{"formula": "MoWAl", "sg": "Cmcm", "xc": "hybrid DFT (HSE06)", "volume [Å³ per atom]": 15}
{"formula": "tetragonal Pb₂CuAuO₄", "sg": "P4/mmm", "xc": "HISS", "remark": "without LO-TO splitting", "top optical phonon [cm⁻¹]": 701}
{"formula": "InTiZnGa", "sg": "Pmmm", "xc": "HSEsol", "remark": "without LO-TO splitting", "top optical phonon [cm⁻¹]": 263}
{"formula": "LuHAt2", "sg": "P63/mmc", "case": "at 1 GPa", "xc": "PET-MAD-S 1.6+D3(BJ) (machine-learned potential)", "volume [Å³ per atom]": 26}
{"formula": "hexagonal InGaAlN₃", "sg": "P6₃mc", "xc": "hybrid DFT (HSE06)", "computed band gap [eV]": 2.1}
{"formula": "orthorhombic In₃B₂As₅", "sg": "Imm2", "xc": "DFT (r2SCAN)", "density [g/cm³]": 5.677, "mean distance to the nearest neighbour [Å]": 2.272, "lattice constant a [Å]": 3.869, "lattice constant b [Å]": 19.40, "lattice constant c [Å]": 5.774, "mean distance from In to its 4 nearest neighbours [Å]": 2.611}
{"formula": "hexagonal CaZrB₄", "sg": "P6/mmm", "xc": "DFT (r2SCAN)", "resistivity times mean free path, ρλ (along c) [10⁻¹⁶ Ω m²]": 19.83}
{"formula": "tetragonal V₂In", "sg": "I4/mmm", "xc": "hybrid DFT (HSE06)", "density of states within about 0.2 eV of the Fermi level [states/eV per atom]": 0.434, "mean Fermi velocity [10⁵ m/s]": 5.499, "shear modulus (Hill average) [GPa]": 96.94, "Young's modulus (Hill average) [GPa]": 239.2, "elastic constant C11 [GPa]": 267.0, "elastic constant C12 [GPa]": 118.7}
{"formula": "ZrTe2", "sg": "R-3m", "xc": "BEEF-vdW", "volume [Å³ per atom]": 34}
{"formula": "hexagonal RbSrCO₃F", "sg": "P6̄m2", "case": "(101̄0) plane strained biaxially by +1%", "xc": "M06-SX", "computed smallest direct gap [eV]": 6.138}
{"formula": "cubic distrontium silicide", "xc": "HSEsol", "computed band gap [eV]": 0.7}
{"formula": "tetragonal TiRh₂Al₃", "sg": "P4/mmm", "case": "(001) plane strained biaxially by +0.75%", "xc": "DFT (PBEsol)", "density of states within about 0.2 eV of the Fermi level [states/eV per atom]": 0.404, "energy relative to the unstrained cell [meV/atom]": 1.017, "mean in-plane stress, positive in tension [GPa]": 1.710}
{"formula": "monoclinic ordered La₂S₂Te₀.₅Se₀.₅", "sg": "C2/m", "xc": "PET-OMAD-S (machine-learned potential)", "shear modulus (Hill average) [GPa]": 12.16, "Young's modulus (Hill average) [GPa]": 33.12, "highest zone-centre vibration of the computed cell [cm⁻¹]": 258.1, "energy of mixing from La2S2Te and La2S2Se in the Immm structure [meV/atom]": 4.327, "Poisson's ratio (Hill average)": 0.362, "longitudinal speed of sound in a polycrystal [km/s]": 3.593}
{"formula": "tetragonal TaIr₂Cu", "sg": "P4/mmm", "case": "keeping the TaCo₂Cu lattice", "xc": "hybrid DFT (HSE06)", "computed band gap [eV]": 0.0}
{"formula": "Zr2NbVN4", "sg": "P3m1", "xc": "vdW-DF", "remark": "doubtful: the average over energy may be far from the value at the Fermi level itself, and can even change the other way", "density of states within about 0.2 eV of the Fermi level [states/eV per atom]": 0.421}
{"formula": "In2Ga2S3Se", "sg": "Cm", "case": "+3% biaxial strain in the (100) plane, other dimensions held", "xc": "r2SCAN+D3(BJ)", "remark": "without LO-TO splitting", "top optical phonon [cm⁻¹]": 321}
{"formula": "trigonal Al₆P₃AsSb₂", "sg": "P3m1", "case": "+0.5% [0001] uniaxial strain", "xc": "DFT (LDA)", "remark": "doubtful: the gap is so narrow that the bands may be crossed or inverted", "computed band gap [eV]": 0.1}
{"formula": "TiSi2-type titanium digermanide", "xc": "optB88-vdW", "remark": "without LO-TO splitting", "top optical phonon [cm⁻¹]": 280}
{"formula": "tetragonal Ti₃InAl₂", "sg": "P4/mmm", "xc": "DFT (PBEsol)", "lowest optical phonon at the zone centre (negative if imaginary) [cm⁻¹]": 97.23, "resistivity from phonons at 300 K (in the basal plane) [μΩ cm]": 13.69, "resistivity from phonons at 300 K (along c) [μΩ cm]": 51.97, "electron-phonon coupling constant λ": 0.282, "electrons' mean free path at 300 K [nm]": 6.305}
{"formula": "cubic Ca₂TiSnO₆", "sg": "Fm3̄m", "xc": "rigid-ion Morse (force field)", "bulk modulus [GPa]": 168}
{"formula": "orthorhombic YCo", "sg": "Cmcm", "case": "keeping the YGe lattice", "xc": "hybrid DFT (HSE06)", "density of states within about 0.2 eV of the Fermi level [states/eV per atom]": 0.787, "spin polarisation near the Fermi level [%]": -36.62, "largest spin moment on one atom [μB]": 1.981}
{"formula": "orthorhombic Ti₂WGe₂Si₄", "sg": "C222", "xc": "PET-MAD-S 1.6 (machine-learned potential)", "energy of formation [eV per atom]": -0.3}
{"formula": "tetragonal ScAl₅N₆", "sg": "P4̄m2", "case": "(110) plane strained biaxially by -0.8%", "xc": "evGW@r2SCAN", "remark": "doubtful: the result may have an error that comes from the set-up or the analysis", "computed smallest direct gap [eV]": 4.614}
{"formula": "tetragonal LaZrZnCd", "sg": "I4/mmm", "xc": "hybrid DFT (HSE06)", "volume [Å³ per atom]": 24}